Simulation summary

With LDA on r²SCAN+rVV10 geometries, we obtain for a polar Pca2_1 Hf0.5Zr0.5O2(111) slab between the (0001) faces of two ruthenium electrodes shorted together (6 cation monolayers, chemically ordered, hcp Ru epitaxially strained to the film, sharp interfaces, monodomain, P referenced to Fm-3m fluorite, 1/2 ML H added at the top interface (1 ML = one per outermost cation), P pointing up) (remark: not checked against measurements) an electron barrier shift ΔΦe at the upper interface (nonstoichiometric minus stoichiometric) of -0.09 eV.
Calculations on a shorted capacitor of polar (Pca21) Hf0.5Zr0.5O2 (001) between W(110) electrodes (8 cation planes thick, ordered alloy, bcc W strained to fit the film, abrupt single-domain model, polarization counted from cubic fluorite, with Ti in place of all the outermost cations at its top interface, polarized away from the top interface) with RPBE on r²SCAN+rVV10 geometries (remark: not checked against measurements) yield an electron barrier shift ΔΦe at the upper interface (nonstoichiometric minus stoichiometric) of 0.18 eV.